{"formula": "vacancy-ordered double perovskite Cs₂HfBr₆", "sg": "Fm3̄m, cubic", "case": "initial space group I4/m", "xc": "r2SCAN+D3(BJ)", "volume per atom [Å3/atom]": 35.2}
{"formula": "MgCuIn", "sg": "F4̄3m, cubic", "xc": "PBEsol", "volume per atom [Å3/atom]": 19.7}